{"formula": "Zn2VO4", "sg": "Imma", "xc": "r²SCAN+U", "formation energy [eV/atom]": -2.02}
{"formula": "Bi1 H3 Y2", "sg": "C2/m", "xc": "DFT-r2SCAN", "formation energy [eV/atom]": -0.82}